{"formula": "rhombohedral La8P3NS3", "sg": "#166", "case": "chlorine dopant on a sulfur site, substituted fraction x = 1/6", "xc": "DFT (r2SCAN)", "lattice constant a [Å]": 8.403, "lattice constant c [Å]": 20.26, "mean distance from the doped site to its 6 nearest neighbours [Å]": 3.034, "change in volume per atom [%]": 0.038}
{"formula": "tetragonal AgZr4Hf", "sg": "#123", "xc": "DFT (r2SCAN)", "density of states within about 0.4 eV of the Fermi level [states/eV per atom]": 1.054}
{"formula": "orthorhombic SnGa5Fe10", "sg": "#71", "xc": "DFT-PBEsol", "volume [Å³/atom]": 12.3}
{"formula": "SrIr4In6", "sg": "I-42m", "xc": "MS0", "remark": "doubtful: it includes the strain energy of another functional's geometry", "energy of formation [eV/atom]": -0.20}
{"formula": "tetragonal NiPdLaGe2(1 0 0)", "sg": "#129", "case": "slab thickness = 6.3 Å", "xc": "optB86b-vdW", "work function [eV]": 3.96}
{"formula": "cubic AlCoTaLi", "sg": "#216", "xc": "DFT-PBEsol", "theoretical band gap [eV]": 0.92}
{"formula": "monoclinic Ge2TeSeS5", "sg": "#8", "xc": "rev-vdW-DF2", "theoretical band gap [eV]": 0.00}
{"formula": "tetragonal Ga2Pt2Ba", "sg": "#129", "xc": "hybrid DFT (HSE06)", "density of states within about 0.2 eV of the Fermi level [states/eV per atom]": 0.470}
{"formula": "orthorhombic Ni3CoYb2Si4", "sg": "#21", "xc": "HSEsol", "density of states within about 0.4 eV of the Fermi level [states/eV per atom]": 0.396, "spin polarisation near the Fermi level [%]": 16.63, "largest spin moment on one atom [μB]": 1.265}
{"formula": "Y3CuGeSe7", "sg": "P63", "case": "Si substituting for Ge, 1 in 4", "xc": "B1WC", "theoretical widest gap near the Fermi level [eV]": 2.342, "theoretical gap between filled and empty levels [eV]": 2.342}
{"formula": "hexagonal BaKSb(11-20)", "sg": "#194", "case": "slab thickness = 8.9 Å", "xc": "MS2", "electron affinity [eV]": 2.39}
{"formula": "tetragonal Au2Nb3", "sg": "#139", "case": "calcium dopant on a gold site, substituted fraction x = 1/10", "xc": "DFT (r2SCAN)", "lattice constant a [Å]": 3.403, "lattice constant c [Å]": 15.60, "mean distance from the doped site to its 14 nearest neighbours [Å]": 3.121, "change in volume per atom [%]": 2.076}
{"formula": "orthorhombic GaAuZr", "sg": "#62", "xc": "r²SCAN+D3(BJ)", "energy of formation [eV/atom]": -0.69}
{"formula": "monoclinic Cu8Au7V", "sg": "#12", "case": "distant pair", "xc": "DFT (r2SCAN)", "shortest distance between the two V atoms [Å]": 4.559}
{"formula": "orthorhombic Al2BaSe2Te2", "sg": "#66", "case": "neutral selenium vacancy, 28-atom simulation cell, with respect to the elemental phases", "xc": "DFT (r2SCAN)", "defect formation energy [eV]": 3.53}
{"formula": "Zr3TiCu2Au6", "sg": "I4mm", "xc": "DFT-PBEsol", "energy of formation [eV/atom]": -0.48}